Simulation summary

Formula	Space group	System	Functional	Remark	Result	measured
ScInO3	P-3m1	-	B3LYP	-	computed band gap 2.19 eV	-
Fe2Co2PtNi	Amm2	(010) surface, 3.6 Å film	DFT (PBEsol)	-	density of states within about 0.2 eV of the Fermi level 1.369 states/eV per atom; spin polarisation near the Fermi level -69.78 %; largest spin moment on one atom 2.916 μB	-
AlVC2	P63mc, no. 186	-	DFT (PBEsol)	doubtful	mean electronic relative permittivity 18.41	-
W2MoSi6	C222	(001) surface, 19.8 Å film	revPBE	doubtful: it includes the strain energy of another functional's geometry	surface energy 1.91 J/m²	-
CdZnSe2	P3m1, no. 156	-	DFT (PBE)	-	lattice constant a 4.198 Å; lattice constant c 6.938 Å; density 5.263 g/cm³; mean distance to the nearest neighbour 2.534 Å; shortest distance between two atoms 2.480 Å	-
In2PSb (11-20) surface	P3m1, no. 156	t_film = 8.9 Å	PBE+D3	doubtful: it includes the strain energy of another functional's geometry	surface energy 0.44 J/m²	-
TiTaAl4	Amm2, no. 38	neutral vacant Al site (site 1 of 4), supercell size: 36 atoms, reference: pure elements	DFT-LDA	-	formation energy 1.67 eV	-
MgZn3O4	-	film with its surfaces parallel to the (010) planes, thickness ≈ 8 Å, indexed as {110} in the underlying tetragonal cell, Cu substituted for the outermost Zn	DFT (PBE)	-	work function 6.12 eV	-
ZrMoN2 (11-20) surface	P-6m2, no. 187	t_film = 7.5 Å	DFT-LDA	-	density of states within about 0.2 eV of the Fermi level 0.722 states/eV per atom	-
body-centered cubic W	-	substitutional Cr, sublattice concentration 1/32	MACE-MPA-0 (machine-learned potential)	-	substitution energy 0.27 eV	-
MnFe2	P-3m1, no. 164	-	SevenNet-l3i5 (machine-learned potential)	-	formation energy 0.02 eV per atom	-
Mg2Cd2HgSSe4	Pm, no. 6	-	hybrid DFT (HSE06)	-	computed band gap 1.42 eV	-
LaFeO3	Pm-3m	-	DFT-LDA	-	magnetic moment 0.51 μB per atom	LaFeO3 (orthorhombic perovskite, Pnma): saturation moment per atom 0.0088 μB (single crystal, in a saturating field, weak ferromagnetic moment of canted antiferromagnet)
BiAsO4	I41/a	(001) surface, 11.6 Å film	PBE+D3	-	ionization energy 6.87 eV	-
Ga2AlP3	I-4m2	(100) surface, 7.7 Å film	PET-MAD-S 1.6+D3(BJ) (machine-learned potential)	-	surface energy 1.08 J/m²	-
Al2In2GaAs2Sb3	Pm, no. 6	-	PET-MAD-S 1.6 (machine-learned potential)	-	longitudinal speed of sound in a polycrystal 4.207 km/s; transverse speed of sound in a polycrystal 2.329 km/s; elastic Debye temperature 252.2 K	-